Relaxed structures from a DFT study of Mg on Ga's site at the Sb core of the 30° Shockley partial in GaSb (F-43m)

They can include metastable forms and reference structures, such as a clean host or a free molecule. Learned potentials proposed many of the starting structures, and made any amorphous part.

The defect in the dipole's cell (Ga287MgSb288, charge +1), relaxed in r2SCAN:
576
Lattice="23.1983 -21.2788 1.0439 21.9976 21.2788 -0.9209 0 0 17.3492" pbc="T T T"
Sb 13.514 10.178 -0.387
Ga 16.038 11.05 -0.25
Ga 31.075 11.071 -0.316
Sb 18.603 6.638 -0.2
Sb 26.128 6.626 -0.168
Ga 21.111 7.509 -0.167
Ga 28.624 7.505 -0.224
Sb 21.081 10.165 -0.182
Sb 28.591 10.158 -0.233
Ga 23.585 11.04 -0.179
Sb 16.067 13.716 -0.221
Ga 18.588 14.594 -0.15
Ga 26.081 14.575 -0.175
Sb 23.706 3.087 -0.079
Ga 18.669 3.984 -0.127
Ga 26.201 3.972 -0.106
Sb 23.583 13.695 -0.141
Sb 26.104 17.223 -0.096
Sb 18.658 17.254 -0.057
Ga 16.485 0.454 0.036
Ga 21.178 18.153 -0.035
Sb 14.054 -0.479 0.112
Ga 23.828 0.433 0.052
Ga 14.032 -3.142 0.289
Ga 29.067 -3.095 0.267
Sb 31.693 -7.5 0.436
Sb 34.227 -3.877 0.435
Ga 11.612 -6.838 0.481
Ga 34.211 -6.563 0.536
Sb 11.63 -4.231 0.481
Sb 9.076 -7.577 0.636
Ga 6.586 -3.161 0.72
Ga 36.771 -3.039 0.93
Sb 6.651 -0.532 0.884
Ga 4.247 0.448 1.021
Sb 44.592 -0.458 1.187
Ga 42.118 0.446 1.256
Sb 4.603 3.098 1.323
Sb 36.934 -0.395 1.417
Ga 7.168 3.988 1.448
Sb 7.186 6.655 1.49
Ga 37.32 4.054 1.626
Sb 37.359 6.693 1.664
Ga 9.723 7.507 1.698
Sb 34.835 3.216 1.831
Ga 32.364 7.566 1.799
Sb 32.342 10.204 1.822
Ga 12.257 11.102 1.753
Sb 10.41 -0.664 1.89
Sb 12.356 3.033 1.851
Ga 14.852 3.975 1.948
Sb 14.811 6.639 1.864
Sb 29.888 6.636 1.935
Sb 17.31 10.178 1.932
Ga 27.342 11.045 1.944
Ga 29.95 3.98 2.007
Sb 22.372 6.628 2.012
Ga 17.326 7.516 1.953
Ga 24.874 7.506 2.002
Sb 24.842 10.162 1.987
Ga 19.823 11.053 1.983
Sb 19.838 13.714 2.023
Sb 27.336 13.697 1.975
Ga 22.347 14.597 2.037
Sb 32.521 -0.437 2.132
Sb 19.939 3.094 2.066
Sb 27.464 3.09 2.066
Ga 22.441 3.972 2.077
Sb 22.404 17.257 2.13
Ga 24.912 18.158 2.103
Sb 25.131 -0.451 2.211
Ga 12.758 0.405 2.218
Ga 20.093 0.442 2.24
Ga 27.624 0.435 2.169
Sb 17.605 -0.445 2.281
Sb 20.268 -18.167 2.389
Ga 22.773 -17.27 2.355
Sb 22.843 -14.612 2.44
Ga 22.834 -6.641 2.443
Sb 22.771 -3.985 2.37
Ga 17.749 -3.101 2.39
Ga 25.274 -3.105 2.376
Ga 17.854 -13.709 2.501
Ga 25.356 -13.73 2.453
Sb 17.858 -11.058 2.523
Sb 25.376 -11.069 2.481
Ga 20.357 -10.177 2.478
Ga 27.89 -10.184 2.528
Sb 20.332 -7.522 2.456
Sb 27.88 -7.523 2.498
Ga 15.311 -6.658 2.53
Sb 15.267 -4.003 2.472
Sb 30.354 -3.978 2.479
Ga 32.863 -3.054 2.532
Ga 30.396 -6.638 2.579
Ga 10.343 -3.225 2.563
Sb 32.944 -11.091 2.687
Ga 12.851 -10.218 2.659
Sb 12.832 -7.577 2.683
Sb 35.477 -7.497 2.739
Ga 34.809 0.704 2.669
Ga 7.827 -6.674 2.819
Sb 7.832 -4.032 2.873
Ga 38.009 -6.654 2.98
Mg 8.12 0.481 3.018
Sb 38.065 -3.992 3.073
Ga 40.611 -3.128 3.163
Sb 3.068 -0.453 3.216
Ga 0.593 0.449 3.286
Sb 40.886 -0.473 3.408
Ga 38.418 0.393 3.517
Sb 8.473 3.154 3.635
Sb 38.542 3.083 3.74
Ga 11.002 3.95 3.928
Sb 11.025 6.623 3.899
Ga 36.116 7.559 3.85
Ga 33.631 4.169 3.99
Sb 33.593 6.776 3.98
Ga 13.531 7.532 4.007
Sb 13.528 10.204 3.951
Ga 31.094 11.061 4.014
Sb 18.594 6.631 4.139
Ga 28.635 7.519 4.109
Sb 28.598 10.171 4.102
Ga 16.046 11.073 4.089
Sb 16.063 13.737 4.122
Sb 16.143 3.094 4.16
Sb 31.211 3.091 4.159
Ga 18.657 3.972 4.214
Ga 26.204 3.971 4.23
Sb 26.14 6.627 4.167
Ga 21.104 7.507 4.172
Sb 21.082 10.166 4.154
Ga 23.588 11.047 4.158
Sb 23.598 13.705 4.194
Ga 18.584 14.602 4.194
Ga 26.1 14.592 4.16
Sb 26.149 17.247 4.243
Ga 31.28 0.409 4.311
Sb 23.712 3.089 4.255
Sb 18.641 17.261 4.295
Ga 21.159 18.155 4.31
Sb 28.808 -0.454 4.392
Sb 21.392 -0.449 4.394
Ga 16.283 0.447 4.422
Ga 23.879 0.436 4.372
Sb 24.01 -18.164 4.518
Ga 26.54 -17.277 4.531
Ga 21.509 -3.103 4.528
Sb 13.784 -0.475 4.525
Ga 19.025 -17.273 4.573
Sb 26.608 -14.614 4.624
Ga 21.592 -13.726 4.614
Sb 21.607 -11.066 4.644
Ga 24.114 -10.185 4.644
Sb 24.094 -7.526 4.622
Ga 19.078 -6.644 4.625
Sb 19.017 -3.99 4.556
Sb 26.545 -3.991 4.568
Ga 13.999 -3.123 4.636
Ga 29.053 -3.099 4.611
Sb 19.091 -14.615 4.651
Ga 29.13 -13.721 4.692
Sb 29.16 -11.055 4.711
Ga 16.609 -10.181 4.701
Sb 16.583 -7.531 4.684
Ga 26.603 -6.648 4.651
Sb 14.122 -11.087 4.793
Ga 31.687 -10.176 4.831
Sb 31.7 -7.499 4.773
Ga 11.542 -6.637 4.834
Sb 11.506 -3.967 4.827
Sb 34.247 -3.879 4.769
Ga 34.22 -6.565 4.87
Sb 9.068 -7.57 4.964
Ga 6.646 -3.116 5.117
Ga 36.815 -3.082 5.246
Ga 34.896 0.698 5.181
Sb 6.847 -0.473 5.282
Ga 4.389 0.444 5.386
Sb 44.513 -0.455 5.555
Ga 42.033 0.447 5.641
Sb 4.61 3.113 5.649
Sb 37.18 -0.466 5.7
Ga 7.147 4.044 5.728
Sb 7.185 6.692 5.841
Ga 37.347 4.058 5.92
Sb 37.37 6.695 5.996
Ga 9.729 7.512 6.029
Sb 34.877 3.195 6.08
Ga 12.258 11.106 6.093
Sb 12.315 3.045 6.185
Sb 14.799 6.625 6.205
Ga 32.357 7.575 6.182
Sb 32.341 10.211 6.178
Ga 14.839 3.955 6.295
Ga 29.941 3.985 6.306
Sb 22.374 6.627 6.346
Sb 29.882 6.64 6.273
Ga 17.317 7.507 6.293
Ga 24.875 7.504 6.334
Sb 17.306 10.171 6.266
Sb 24.839 10.158 6.323
Ga 19.822 11.046 6.32
Ga 27.338 11.035 6.283
Sb 27.325 13.685 6.319
Sb 32.746 -0.381 6.414
Sb 19.944 3.093 6.4
Sb 27.457 3.09 6.406
Ga 22.444 3.972 6.413
Sb 19.842 13.707 6.356
Ga 22.35 14.594 6.37
Ga 24.912 18.159 6.425
Ga 20.12 0.442 6.535
Sb 22.407 17.254 6.458
Sb 17.64 -0.453 6.551
Sb 25.097 -0.455 6.576
Ga 27.576 0.435 6.551
Sb 20.252 -18.166 6.732
Ga 22.762 -17.267 6.693
Sb 22.768 -3.988 6.712
Ga 17.753 -3.107 6.713
Ga 25.27 -3.108 6.717
Ga 12.545 0.431 6.74
Sb 22.837 -14.609 6.778
Ga 17.861 -13.706 6.831
Ga 25.351 -13.722 6.788
Sb 25.377 -11.061 6.817
Ga 20.359 -10.177 6.817
Sb 20.331 -7.522 6.799
Sb 27.89 -7.512 6.834
Ga 22.833 -6.644 6.784
Sb 15.272 -4.011 6.789
Sb 30.378 -3.956 6.81
Sb 17.861 -11.056 6.862
Ga 27.893 -10.175 6.868
Sb 12.836 -7.579 6.943
Ga 15.32 -6.664 6.854
Ga 30.41 -6.622 6.913
Ga 32.893 -3.016 6.854
Sb 32.947 -11.087 7.028
Ga 12.851 -10.22 6.957
Sb 35.472 -7.494 7.084
Ga 10.299 -3.243 7.115
Ga 7.822 -6.725 7.162
Sb 7.815 -4.09 7.249
Ga 38.001 -6.649 7.333
Sb 38.045 -3.985 7.442
Ga 40.586 -3.114 7.515
Sb 3.065 -0.448 7.507
Ga 7.877 0.47 7.529
Ga 0.603 0.461 7.587
Sb 10.258 -0.651 7.741
Sb 40.765 -0.451 7.803
Sb 8.378 3.086 7.909
Ga 38.276 0.481 7.953
Sb 38.513 3.139 8.091
Sb 10.981 6.581 8.24
Ga 36.114 7.563 8.182
Ga 10.963 3.891 8.277
Ga 33.646 4.007 8.301
Sb 33.629 6.662 8.304
Ga 13.504 7.5 8.344
Sb 13.514 10.18 8.288
Sb 28.592 10.156 8.441
Ga 16.038 11.051 8.424
Ga 31.078 11.062 8.356
Sb 16.166 3.09 8.494
Sb 31.178 3.12 8.485
Ga 18.668 3.982 8.548
Sb 18.603 6.638 8.475
Sb 26.128 6.625 8.506
Ga 21.112 7.511 8.508
Ga 28.625 7.504 8.45
Sb 21.084 10.169 8.493
Ga 23.59 11.047 8.496
Sb 16.066 13.717 8.455
Sb 23.591 13.706 8.534
Ga 18.588 14.594 8.525
Ga 26.092 14.591 8.5
Ga 31.407 0.476 8.556
Sb 23.707 3.086 8.595
Ga 26.201 3.971 8.568
Sb 26.118 17.248 8.582
Sb 18.654 17.254 8.619
Ga 21.174 18.153 8.642
Sb 21.34 -0.45 8.742
Sb 28.914 -0.445 8.689
Ga 16.45 0.449 8.722
Ga 23.829 0.432 8.725
Sb 24.013 -18.156 8.849
Sb 14.003 -0.479 8.8
Ga 19.02 -17.269 8.918
Ga 26.539 -17.261 8.854
Sb 19.003 -3.988 8.894
Sb 26.557 -3.983 8.903
Ga 21.497 -3.104 8.866
Ga 29.069 -3.096 8.942
Sb 19.086 -14.611 8.992
Sb 26.606 -14.602 8.958
Ga 21.589 -13.725 8.954
Ga 29.125 -13.706 9.04
Sb 21.61 -11.066 8.982
Ga 16.598 -10.187 9.038
Ga 24.117 -10.183 8.983
Sb 16.57 -7.535 9.024
Sb 24.102 -7.524 8.958
Ga 19.065 -6.644 8.964
Ga 26.612 -6.642 8.987
Ga 14.032 -3.142 8.965
Sb 14.1 -11.068 9.126
Sb 29.157 -11.045 9.057
Sb 31.693 -7.497 9.114
Sb 34.227 -3.876 9.111
Ga 31.685 -10.174 9.17
Ga 11.61 -6.823 9.161
Ga 34.211 -6.562 9.213
Sb 11.621 -4.209 9.157
Sb 9.08 -7.587 9.305
Ga 6.609 -3.13 9.436
Ga 36.771 -3.038 9.605
Sb 6.639 -0.456 9.65
Ga 4.204 0.48 9.735
Sb 44.574 -0.458 9.872
Ga 42.104 0.448 9.937
Sb 4.567 3.123 9.992
Sb 36.932 -0.394 10.09
Ga 7.126 3.99 10.071
Sb 7.179 6.654 10.171
Ga 37.32 4.053 10.3
Sb 37.36 6.691 10.336
Ga 9.717 7.5 10.373
Ga 12.254 11.096 10.43
Sb 12.354 3.045 10.507
Sb 34.835 3.217 10.505
Sb 14.807 6.635 10.537
Ga 32.366 7.559 10.472
Sb 32.346 10.195 10.493
Ga 14.861 3.973 10.623
Sb 29.889 6.634 10.609
Ga 17.324 7.514 10.629
Sb 17.307 10.175 10.606
Ga 27.34 11.037 10.618
Sb 27.331 13.689 10.65
Sb 10.358 -0.673 10.672
Sb 19.941 3.092 10.739
Sb 27.464 3.089 10.74
Ga 29.95 3.978 10.68
Sb 22.372 6.626 10.686
Ga 24.873 7.504 10.676
Sb 24.841 10.159 10.662
Ga 19.822 11.052 10.658
Sb 19.837 13.712 10.698
Ga 22.347 14.596 10.713
Sb 32.52 -0.437 10.807
Ga 27.626 0.435 10.842
Ga 22.442 3.971 10.751
Sb 22.4 17.255 10.806
Ga 24.906 18.154 10.779
Sb 25.134 -0.452 10.882
Sb 17.608 -0.45 10.948
Ga 12.73 0.436 10.922
Ga 20.095 0.441 10.909
Ga 22.768 -17.265 11.029
Sb 22.773 -3.987 11.043
Ga 25.275 -3.105 11.05
Sb 20.264 -18.166 11.065
Sb 22.838 -14.609 11.116
Ga 25.35 -13.725 11.129
Sb 20.334 -7.524 11.13
Ga 22.836 -6.643 11.117
Sb 15.272 -4.008 11.142
Ga 17.753 -3.104 11.062
Ga 17.854 -13.71 11.173
Sb 17.859 -11.06 11.196
Sb 25.374 -11.065 11.158
Ga 20.358 -10.179 11.151
Ga 27.886 -10.176 11.212
Sb 27.878 -7.518 11.178
Ga 15.317 -6.663 11.202
Sb 30.353 -3.977 11.155
Ga 32.863 -3.053 11.208
Ga 12.854 -10.226 11.328
Sb 12.839 -7.585 11.35
Ga 30.395 -6.637 11.257
Ga 10.336 -3.265 11.269
Ga 34.808 0.705 11.344
Sb 32.941 -11.097 11.366
Sb 35.474 -7.502 11.416
Ga 7.828 -6.718 11.49
Sb 7.84 -4.077 11.547
Ga 38.005 -6.657 11.656
Sb 38.06 -3.994 11.748
Ga 8.109 0.451 11.685
Ga 40.605 -3.129 11.838
Sb 3.036 -0.457 11.904
Ga 0.566 0.456 11.972
Sb 40.873 -0.474 12.085
Ga 38.409 0.394 12.194
Sb 8.431 3.067 12.229
Sb 38.54 3.084 12.416
Ga 36.117 7.555 12.523
Ga 11 3.88 12.608
Sb 10.993 6.573 12.574
Sb 13.514 10.178 12.626
Ga 33.63 4.17 12.665
Sb 33.593 6.776 12.656
Ga 13.511 7.498 12.681
Ga 31.098 11.045 12.686
Sb 16.148 3.09 12.834
Sb 31.211 3.091 12.834
Sb 18.595 6.63 12.814
Sb 26.14 6.625 12.841
Ga 21.105 7.508 12.846
Ga 28.635 7.515 12.783
Sb 21.083 10.167 12.829
Sb 28.598 10.166 12.776
Ga 23.59 11.048 12.833
Ga 16.034 11.057 12.763
Sb 16.055 13.725 12.796
Ga 26.106 14.594 12.837
Sb 23.713 3.088 12.929
Ga 18.662 3.972 12.888
Ga 26.205 3.969 12.904
Sb 23.601 13.708 12.869
Ga 18.577 14.594 12.869
Sb 26.156 17.254 12.916
Ga 23.883 0.436 13.043
Ga 31.278 0.41 12.986
Sb 18.634 17.254 12.969
Ga 21.15 18.15 12.985
Sb 28.806 -0.453 13.067
Sb 21.399 -0.45 13.061
Ga 16.298 0.443 13.089
Sb 24.001 -18.16 13.196
Ga 19.022 -17.272 13.25
Ga 26.527 -17.265 13.215
Sb 19.02 -3.992 13.229
Sb 26.544 -3.988 13.245
Ga 21.511 -3.104 13.201
Sb 13.802 -0.48 13.194
Sb 19.088 -14.614 13.328
Sb 26.601 -14.606 13.303
Ga 21.588 -13.724 13.291
Sb 21.604 -11.065 13.321
Ga 24.112 -10.184 13.322
Sb 24.092 -7.526 13.299
Ga 19.08 -6.646 13.299
Ga 26.601 -6.644 13.329
Ga 14.011 -3.131 13.306
Ga 29.052 -3.098 13.286
Ga 29.127 -13.728 13.376
Sb 29.159 -11.061 13.39
Ga 16.61 -10.184 13.375
Sb 16.586 -7.534 13.358
Sb 31.698 -7.502 13.449
Sb 34.245 -3.881 13.444
Sb 14.124 -11.091 13.464
Ga 31.685 -10.18 13.509
Ga 11.554 -6.663 13.503
Ga 34.218 -6.567 13.546
Sb 11.527 -3.998 13.508
Sb 9.078 -7.59 13.636
Ga 6.671 -3.148 13.763
Ga 36.813 -3.083 13.922
Sb 6.915 -0.484 13.879
Ga 34.893 0.699 13.857
Ga 4.415 0.444 14.021
Sb 44.491 -0.459 14.232
Ga 42.016 0.45 14.318
Sb 4.602 3.104 14.322
Sb 37.175 -0.466 14.378
Ga 7.151 3.966 14.409
Sb 7.194 6.637 14.499
Ga 37.345 4.06 14.597
Sb 37.368 6.696 14.672
Ga 9.726 7.493 14.709
Sb 34.875 3.196 14.756
Ga 12.254 11.096 14.768
Sb 12.322 3.024 14.869
Sb 14.796 6.619 14.881
Sb 29.881 6.64 14.949
Ga 32.356 7.574 14.859
Sb 17.304 10.167 14.94
Sb 32.341 10.21 14.857
Ga 14.844 3.951 14.968
Ga 29.941 3.985 14.981
Sb 22.374 6.626 15.02
Ga 17.315 7.505 14.966
Ga 24.876 7.502 15.007
Sb 24.839 10.155 14.997
Ga 19.82 11.044 14.994
Ga 27.338 11.03 14.956
Sb 19.84 13.704 15.03
Sb 27.325 13.679 14.994
Ga 22.349 14.592 15.044
Sb 32.743 -0.38 15.089
Sb 19.947 3.093 15.075
Sb 27.457 3.09 15.081
Ga 22.446 3.972 15.087
Sb 22.407 17.251 15.128
Ga 24.912 18.156 15.1
Sb 17.66 -0.454 15.215
Ga 20.135 0.443 15.203
Ga 27.574 0.435 15.226
Sb 25.095 -0.453 15.252
Sb 20.25 -18.165 15.409
Ga 22.761 -17.266 15.375
Sb 22.767 -3.987 15.388
Ga 17.757 -3.108 15.386
Ga 25.268 -3.105 15.393
Ga 12.583 0.412 15.408
Sb 22.834 -14.608 15.455
Ga 17.86 -13.705 15.508
Ga 25.347 -13.722 15.471
Sb 17.859 -11.055 15.539
Sb 25.376 -11.061 15.495
Ga 20.357 -10.176 15.494
Ga 27.892 -10.175 15.544
Sb 20.329 -7.521 15.476
Sb 27.889 -7.512 15.509
Ga 15.323 -6.667 15.528
Ga 22.831 -6.643 15.461
Sb 15.277 -4.014 15.465
Sb 30.376 -3.955 15.485
Ga 32.892 -3.016 15.529
Ga 12.854 -10.231 15.63
Sb 12.843 -7.594 15.617
Ga 30.408 -6.622 15.587
Sb 32.944 -11.103 15.702
Sb 35.47 -7.502 15.757
Ga 7.825 -6.742 15.826
Ga 10.315 -3.278 15.781
Sb 7.825 -4.113 15.907
Ga 37.998 -6.653 16.007
Sb 38.043 -3.988 16.116
Ga 40.584 -3.117 16.19
Sb 3.08 -0.452 16.152
Ga 7.933 0.444 16.169
Ga 0.613 0.458 16.238
Sb 10.312 -0.686 16.358
Sb 40.76 -0.453 16.481
Ga 38.273 0.482 16.63
Sb 8.396 3.062 16.604
Sb 38.512 3.14 16.767
Sb 10.984 6.569 16.918
Ga 36.113 7.565 16.86
Ga 10.98 3.876 16.967
Ga 33.645 4.008 16.978
Sb 33.628 6.664 16.982
Ga 13.504 7.498 17.021
Ga 31.405 0.477 17.232
Sb 16.168 3.091 17.172
Sb 31.177 3.12 17.16
Sb 21.339 -0.448 17.419
Sb 28.912 -0.444 17.365
Sb 24.02 -18.162 17.524
Ga 21.496 -3.102 17.542
Ga 19.019 -17.269 17.595
Ga 26.553 -17.277 17.551
Sb 26.611 -14.614 17.632
Ga 21.588 -13.725 17.632
Sb 24.101 -7.523 17.634
Ga 19.062 -6.642 17.641
Sb 19.002 -3.986 17.572
Sb 26.555 -3.982 17.578
Sb 19.085 -14.61 17.668
Ga 29.135 -13.731 17.702
Sb 21.609 -11.066 17.658
Sb 29.161 -11.062 17.72
Ga 16.596 -10.185 17.715
Ga 24.116 -10.183 17.66
Sb 16.567 -7.532 17.702
Ga 26.611 -6.641 17.662
Sb 14.098 -11.066 17.806
Ga 31.684 -10.178 17.841
